According to DFT-PBEsol, Pb2WO5 [C2/c] has a mean electronic dielectric constant ε_∞ of 8.107 and a static refractive index n(0) averaged over directions of 2.847.